GGA-PBEsol predicts that ZrSnMgSrO<sub>6</sub> (I-4, No. 82) (remark: doubtful: the cell and its end members may not have kept one structure) has a formation energy referenced to the I4/m phases of Sr<sub>2</sub>SnZrO<sub>6</sub> and Mg<sub>2</sub>SnZrO<sub>6</sub> of -18.58 meV/atom.